DFT results

1. gas-phase ion-pair formation e⁻ + 1-C6H12 → CH2CHCH2CH2CH2⁺ (rearranged) + CH3⁻ + e⁻, parent molecule: 1-hexene: r²SCAN-D4//ωB97X-D3(BJ) (remark: not checked against measurements) thermochemical reaction threshold ΔE(0 K) 10.33 eV
2. gas-phase ion-pair dissociation e⁻ + PdO2 → PdO⁺ + O⁻ + e⁻: B2GP-PLYP-D3(BJ)//ωB97X-D3(BJ) (remark: not checked against measurements; a ground state's spin is unsure) thermochemical reaction threshold ΔE(0 K) 9.96 eV
3. gas-phase dissociative electron attachment e⁻ + dmamp → CH2NMe2⁻ + Me2CO, parent molecule: 1-dimethylamino-2-methyl-2-propoxyl radical: B2GP-PLYP-D3(BJ)//ωB97X-D3(BJ) (remark: not checked against measurements) thermochemical reaction threshold ΔE(0 K) -0.08 eV
4. gas-phase ion-pair dissociation e⁻ + NiOBr → NiO⁺ + Br⁻ + e⁻: CCSD(T)//ωB97X-D3(BJ) (remark: not checked against measurements) thermochemical reaction threshold ΔE(0 K) 8.69 eV
5. the gas-phase dissociative electron attachment e⁻ + TaO2I → TaOI + O⁻: r²SCAN-D4//ωB97X-D3(BJ) (remark: not checked against measurements; a ground state's spin is unsure) thermochemical reaction threshold ΔE(0 K) 5.59 eV
6. the gas-phase dissociative ionization e⁻ + HfBr(NMe2)3 → HfBr(NMe2)2 + NMe2⁺ + 2 e⁻: r²SCAN-D4//ωB97X-D3(BJ) (remark: not checked against measurements; a ground state's spin is unsure; the ion is taken intact, though it has a lower isomer) thermochemical reaction threshold ΔE(0 K) 12.60 eV
7. gas-phase OH⁺ formation via e⁻ + W(OH)4 → W(OH)3 + OH⁺ + 2e⁻: CCSD(T)//ωB97X-D3(BJ) (remark: not checked against measurements; a ground state's spin is unsure) thermochemical reaction threshold ΔE(0 K) 17.34 eV
8. gas-phase ion-pair formation e⁻ + Ca(allyl)2 → Ca(allyl)⁺ + allyl⁻ + e⁻: B2GP-PLYP-D3(BJ)//ωB97X-D3(BJ) (remark: not checked against measurements) thermochemical reaction threshold ΔE(0 K) 7.36 eV
9. gas-phase ion-pair dissociation e⁻ + LaCl2(SH) → LaCl(SH)⁺ + Cl⁻ + e⁻: CCSD(T)//ωB97X-D3(BJ) (remark: not checked against measurements) thermochemical reaction threshold ΔE(0 K) 7.54 eV
10. gas-phase dissociative ionization e⁻ + Si(allyl)(OMe)3 → Si(OMe)3⁺ + allyl + 2 e⁻: PBE0-D3(BJ)//ωB97X-D3(BJ) (remark: not checked against measurements) thermochemical reaction threshold ΔE(0 K) 9.42 eV
11. gas-phase ion-pair dissociation e⁻ + CHClBrI → CClBrI⁺ + H⁻ + e⁻: PBE0-D3(BJ)//ωB97X-D3(BJ) (remark: not checked against measurements) thermochemical reaction threshold ΔE(0 K) 10.91 eV
12. gas-phase electron-impact dissociative ionization NbBr4 + e⁻ → Br⁺ + NbBr3 + 2e⁻: ωB97M-V//ωB97X-D3(BJ) (remark: not checked against measurements) thermochemical reaction threshold ΔE(0 K) 15.03 eV